DFT-PBE gives Ru3NiSi8 (R-3m) a formation energy from the elements of -0.26 eV atom⁻¹.